DFT results

## a-Ga-Zn-O (cation ratio Ga:Zn = 2:1), O atom (bonded to 2 Ga and 1 Zn; 2.78 Å from the defect) at an O vacancy (charge 0; the missing O was bonded to 2 Ga and 1 Zn; nearest metals Ga at 1.5 Å, Ga at 1.7 Å, Zn at 2.6 Å, Zn at 3.2 Å and Ga at 3.6 Å)
r2SCAN results
remark: not checked against measurements; a learned potential made the glass; with the core hole its sign may differ
initial-state O 1s binding-energy shift (relative to its element's mean in the defect-free film): -0.01 eV
initial-state O 1s binding-energy shift (relative to the same atom without the defect): -0.04 eV

## zinc-blende SiGe (space group F-43m), Sn on Ge's site next to interstitial H, an ordered alloy, charge 0, spin 1/2, about C3v symmetry, nucleus: H with 1 Si at 1.56 Å, part of the defect, 4.41 Å from the atom with the most spin
r2SCAN on HSE06 geometries results
remark: this charge is never the stable one; sensitive to the k-mesh; rough, as it's sensitive to the k-mesh
isotropic ¹H hyperfine coupling a: 97.0 MHz
axial ¹H hyperfine coupling b (A∥ = a + 2b): 0.06 MHz

## CH₃-terminated amorphous SiO₂ (4.1 Si-CH₃ nm⁻²), surface C atom (bonded to 3 H, and to N of the adsorbate; 0.5 Å above the adsorbate-free surface's top heavy atom) beside reacted NO (turned into CH3NO (with CH3 from the slab, on Si)), areal coverage of 0.69 per square nanometer
PBEsol ΔSCF on r2SCAN+rVV10 geometries results
remark: its lab check passed, but had no case like this; one small patch, and a learned potential made the glass; other products may be lower
core-level C 1s binding energy (from the vacuum level of the adsorbate-free surface, calibrated to one measured line): 290.97 eV

## monoclinic ZrO2 (space group P21/c), C on O's site next to Mg on Zr's site, charge +1, spin 1/2, on the O site with 3 Zr at a mean 2.09 Å, about C1 symmetry
DD-PBE0 on HSE06 geometries results
remark: this charge is never the stable one
net spin on all the C atoms: 0.53 electrons
net spin on all the Mg atoms: 0.08 electrons
net spin on all the O atoms: 0.25 electrons
net spin on all the Zr atoms: 0.14 electrons

## polar orthorhombic (Pca21) Hf0.5Zr0.5O2 with Al on 6.25% of the cation sites and Ta on 6.25% of the cation sites, (001) film at 0% biaxial strain, one quasi-random Hf14Zr14Al2Ta2O64 cell
r2SCAN results
remark: not checked against measurements
lattice constant a: 5.274 Å
lattice constant b: 5.010 Å
lattice constant c: 5.053 Å

## gas-phase ligand exchange Ru(MeCp)2 + AlCl3 → Ru(MeCp)Cl + Al(MeCp)Cl2
PBE0-D3(BJ)//ωB97X-D3(BJ) results
remark: not checked against measurements
transition-state enthalpy at 298 K (relative to the separated reactants, singlet path, step 1 of 2): 41.4 kJ/mol

## o-hafnium dioxide (space group Pca2₁), W dopant on a Hf site (WHf), total spin moment of 1 μB in the +1 charge state and 2 μB in the 0 charge state
r2SCAN results
remark: such energies were too low in their lab check
vertical emission energy if radiative (electron capture at charge +1): 1.33 eV
vertical photoionization energy (electron release from charge 0): 3.07 eV
vertical emission energy if radiative (hole capture at charge 0): 1.86 eV
vertical photoionization energy (hole release from charge +1): 3.61 eV

## BF₃(a) → BF₂(a) + F(a) on the Rh(100) facet
optB88-vdW//rev-vdW-DF2 results
remark: the same calculation in rev-vdW-DF2 missed its lab check
activation barrier from the adsorbed reactant: 0.75 eV
energy of the transition state relative to the gas-phase reactant: 0.48 eV

## germanium, vacancy–In complex (VGe–InGe), at the measured lattice, charge 0, spin 1/2, about C2h symmetry, nucleus: Ge with 4 Ge at 2.45 to 2.48 Å, 4.16 Å from the atom with the most spin, mean of 2 alike
r2SCAN on HSE06 geometries results
remark: probably depends on the cell's size; sensitive to the k-mesh; rough, as it's sensitive to the k-mesh; the isotropic part lacks core polarization
isotropic ⁷³Ge hyperfine coupling a: -12.0 MHz
axial ⁷³Ge hyperfine coupling b (A∥ = a + 2b): -0.81 MHz

## isolated Pd adatom at a close-packed step edge of Al(100)
transition-state theory on PBEsol with r2SCAN+rVV10's prefactor results
remark: the same calculation in r2SCAN+rVV10 missed its lab check on barriers
rate per path of descending the step by a hop (25 °C): 2.9e-12 s⁻¹
rate per path of descending the step by a hop (100 °C): 2e-07 s⁻¹
rate per path of descending the step by a hop (250 °C): 0.064 s⁻¹
rate per path of descending the step by a hop (400 °C): 72 s⁻¹

## Cr/Ru(0001) (single adatom, 1 ML H in fcc hollows)
RPBE results
remark: the same calculation in r2SCAN+rVV10 missed its lab check on metal adatoms
adsorption energy from the free atom (negative if bound): -1.888 eV

## NiAl (space group Pm-3m), randomly placed Ta atoms on Al sites, 11.8 per 100 lattice sites, or 24% of the Al sites, begun with parallel moments
r2SCAN on PBEsol geometries results
remark: this functional tends to overestimate metals' moments
mean size of an atom's magnetic moment: 0.01 μB
largest size of an atom's magnetic moment: 0.62 μB

## clean (010)-oriented NiSi surface (Pnma convention, b shorter than a and c), N atom (in C6H18N3Sn; bonded to 2 C and Sn) of reacted Sn(NMe2)4 (split into C6H18N3Sn (on Ni and Si) and C2H6N (on Si)), areal coverage of 0.44 per square nanometer
r2SCAN on r2SCAN+rVV10 geometries results
remark: the thin slab distorts; the surface is metastable, as it has a lower form; other products may be lower
Bader charge of N (ground state): -1.27 e

## complexation equilibrium VO(C₆H₅O₂)(OH)(H₂O)₂⁺ + C₆H₆O₂ = VO(C₆H₅O₂)₂(H₂O)₂⁺ + H₂O in aqueous medium, ligand, in any protonation state: catecholate
PBE0-D3(BJ)/SMD//B3LYP-D4 with no outer waters results
remark: not checked against measurements, and ωB97M-V/SMD's mean absolute error on binding constants is 9.3 log units
log10 of the equilibrium constant at 25 °C: 0.8

## an extra Ni atom in amorphous La2Hf2O7, charge 0, mean over cells
r2SCAN results
remark: a learned potential made the glass
Bader charge of Ni (at the start of migration): 0.13 e
net spin moment (at the start of migration): 0.0 μB
distance from Ni to its nearest atom (at the start of migration): 1.79 Å
strain energy of the glass (at the start of migration): 0.40 eV

## gaseous Ti(CH2Ph)Cl3, name: (benzyl)trichlorotitanium
ωB97M-V//ωB97X-D3(BJ) results
C 2p share of the orbital emptied by vertical ionization: 80 %
Ti 3d share of the orbital emptied by vertical ionization: 11 %
Cl 3p share of the orbital emptied by vertical ionization: 4 %
root-mean-square radius of the orbital emptied by vertical ionization: 2.3 Å

## 4H-carborundum, vacancy–Al complex (VC–AlSi), on the hexagonal site of Si and the quasi-cubic site of C, magnetic moment 0 μB at charge -1 and 1 μB at charge -2, metastable configuration at charge -1
DD-r2SCAN results
remark: the spin is unsure
transition level above valence band (-1/-2): 3.11 eV
transition level below conduction band (-1/-2): 0.39 eV

## (K, Ta) co-doped Ruddlesden-Popper Sr₄Ti₃O₁₀ (1 K on Sr sites and 1 Ta on Ti sites per 2 formula units), most stable ordering found, fully relaxed to zero stress, space group C2, a ≤ b in the undistorted Ruddlesden-Popper cell
PBEsol on r2SCAN+rVV10 geometries results
remark: not checked against measurements
mean Born effective charge of O along a: -3.03 e
mean Born effective charge of O along b: -3.03 e
mean Born effective charge of O along c: -2.69 e

## isolated slab with 8 metal-atom layers built from bulk P42/nmc Hf₀.₅Zr₀.₅O₂ in the (100) orientation, orientation given in the axes of a 3.6 × 3.6 × 5.2 Å cell, Hf planes alternating with Zr planes, 1 HF per surface, in-plane cell area 37 Å²
LDA on r2SCAN+rVV10 geometries results
remark: not checked against measurements; the bare film is only metastable; it may have no barrier to the lower form; only metastable
energy change from the bare film (per HF taken up, negative if favorable): -3.062 eV

## reaction Al(N(CH3)2)2(Cp)* → Al(N(CH3)2)(Cp)* + N(CH3)2* on Al/Cu-terminated η2-CuAl(001) (axes b < c < a)
RPBE//rev-vdW-DF2 results
energy of the transition state relative to the gas-phase reactant: -0.68 eV

## amorphous 2:1:3 indium-gallium-zinc oxide, In atom (bonded to 6 O; 3.57 Å from the defect) at interstitial H (charge -1; as a hydroxyl; nearest metals Zn at 2.5 Å, Zn at 2.6 Å, In at 2.8 Å, Ga at 3.0 Å and In at 3.2 Å)
LAK on r2SCAN geometries results
remark: such values missed their lab check, which had only other elements; a learned potential made the glass; it may ionize in a larger cell; metals trap two of the electrons, and in HSE06 such forms are almost never as stable as charge +1; includes a lasting rearrangement of the glass
quadrupole coupling C_Q of ¹¹⁵In: -203 MHz

## GeSe (amorphous), reaction Ge-Se + HCl → Ge-Cl + H-Se of one molecule with one Ge-Se bond, at one 2.41 Å bond picked for a low transition state, with the attacked Ge bonded to 1 Se and 3 Ge, and the leaving Se to 2 Ge at an angle of 113° to the bond, in the product
r2SCAN+rVV10 results
remark: a learned potential made the glass; the attacked bond doesn't fully break
distance from the attacked Ge to the leaving Se: 2.57 Å
distance from the attacked Ge to the molecule's Cl: 2.28 Å
distance from the molecule's Cl to the transferred H: 2.91 Å
distance from the leaving Se to the transferred H: 1.49 Å

## regular Si-O bond near the a-HfO₂/a-SiO₂ interface, 1.3 Å into the amorphous SiO2 from interface 1, total charge 0, reaction: among the atoms of Si-O + HCl, a step that breaks Cl-H and forms O-H and Si-Cl
HISS results
remark: one path at one site in one model; not checked against measurements
reaction energy (final less initial state): 2.61 eV

## GaAs (space group F-43m), ordered alloy with Si on 1 of 8 Ga sites, neutral Ga7SiAs8 cell of symmetry F-43m, in shear on (111) along [11-2], other stresses relaxed
HSE06 on r2SCAN geometries results
remark: on a coarse k-mesh that may miss the band edges
band gap (from the highest filled to the lowest empty level, so zero if the guest adds carriers, at r2SCAN's highest stress): 0.00 eV

## amorphous Al2O3 with 7.2 OH per nm², C atom (in a molecule with no bond to the surface; bonded to O and Ru; one of 3 alike) of intact adsorbed tricarbonyl(1,3-cyclohexadiene)ruthenium, coverage 0.90 per nm²
r2SCAN on r2SCAN+rVV10 geometries results
remark: one small patch, and a learned potential made the glass; the surface is metastable, as it has a lower form
Bader charge of C (ground state): 1.00 e
Bader charge of C (with the core hole, counting its charge): 0.44 e
adsorbate's gain of Bader electrons with the core hole (which overstates the charge transfer): 0.07
range of the initial-state C 1s shifts over the like atoms (highest less lowest): 0.29 eV

## zirconium disilicide (space group Cmcm), substrate-free layer, 2.48 nm thick, parallel to the (010) plane, 16-atomic-layer slab, Si-terminated on both sides, unrelaxed spacing of 2.14 Å to the subsurface Zr layer
r2SCAN results
density of states at the Fermi level: 0.334 states/(eV atom)

## wz-CdSe (P6_3mc) with Ga substituting on 6.25% of the Cd sites, 1.1×10²¹ cm⁻³, neutral dopants in a periodic supercell, lattice constants fixed at the undoped r2SCAN+rVV10 values, without SOC
LAK on r2SCAN geometries results
remark: not checked against measurements
Fermi level above the conduction band edge (undoped host with as many electrons in jellium): 1.422 eV

## bixbyite indium sesquioxide (space group Ia3̄), Zn–Al complex (ZnIn–AlIn), charge 0, spin 1/2, on the In site with 6 O at a mean 2.18 Å and the In site with 6 O at a mean 2.19 Å, about C1 symmetry, nucleus: In with 6 O at 2.11 to 2.28 Å, 4.69 Å from the atom with the most spin
r2SCAN on HSE06 geometries results
remark: a lower, rearranged state exists
quadrupole coupling eQVzz/h of ¹¹⁵In: -155 MHz
net spin on the atom (in its Voronoi cell): 0.001 electrons

## tungsten silicide (space group I4/mmm), substrate-free layer, 1.14 nm thick, parallel to the (110) plane, 5 atomic layers thick, top surface covered by an ordered nitrogen overlayer at 5.6 atoms nm⁻², T = 300 K, current ∥ [11̄0]
PBEsol + non-self-consistent spin-orbit coupling on rescaled r2SCAN geometries results
remark: not checked against measurements
ballistic conductance per width (Fermi level shifted by -0.2 eV): 5.97 G₀/nm
ballistic conductance per width (Fermi level shifted by -0.1 eV): 5.90 G₀/nm
ballistic conductance per width (Fermi level shifted by +0.1 eV): 6.42 G₀/nm
ballistic conductance per width (Fermi level shifted by +0.2 eV): 5.18 G₀/nm

## gas-phase ligand-exchange reaction ScBr₃ + BCl₃ → ScBr₂Cl + BBrCl₂
collision-limit rate theory on ωB97M-V//ωB97X-D3(BJ) results
remark: not checked against measurements; no saddle was found, and the real rate may be far lower
log10 of an upper bound on the rate constant in cm³ molecule⁻¹ s⁻¹ (100 °C, high-pressure limit): -10.3
log10 of an upper bound on the rate constant in cm³ molecule⁻¹ s⁻¹ (200 °C, high-pressure limit): -10.0
log10 of an upper bound on the rate constant in cm³ molecule⁻¹ s⁻¹ (300 °C, high-pressure limit): -9.8
log10 of an upper bound on the rate constant in cm³ molecule⁻¹ s⁻¹ (400 °C, high-pressure limit): -9.7

## amorphous 1:2:1 indium-gallium-zinc oxide, O atom (bonded to 2 In, 1 Ga and 1 Zn; 2.68 Å from the defect) at an O vacancy (charge 0; the missing O was bonded to 2 In and 1 Ga; nearest metals Zn at 1.5 Å, Ga at 1.8 Å, In at 2.2 Å, In at 2.4 Å and In at 3.7 Å)
HSE06 on r2SCAN geometries results
remark: such values missed their lab check; a learned potential made the glass; the sign means little, as η is near 1
quadrupole coupling C_Q of ¹⁷O: -4.20 MHz

## Cl-covered GaN(0001), θ = 0.75 per top Ga atom, recoil ejection of Ga from the surface, kick along the outward normal to the Ga atom, which has 3 Ga-N and 2 Ga-Cl bonds to the surface and lies 2.12 Å below the highest atom, 1.05 nm² cell at 0 K, one trajectory after a recoil of 7.093 eV, the departing fragment being the kicked atoms with any ligands that hung on them, less any that have broken away
r2SCAN molecular dynamics results
remark: may be off, as the trajectory didn't conserve energy well
rise of the departing fragment (at 219.34 fs): 3.50 Å
rise of the departing fragment (at 373.72 fs): 4.02 Å
rise of the departing fragment (at 424.24 fs): 4.52 Å
rise of the departing fragment (at 488.8 fs): 5.02 Å